{"compound": "ZnTi4C2Sb", "space_group": "P-6m2", "method": "vdW-DF2", "heat of formation [eV per atom]": -0.6}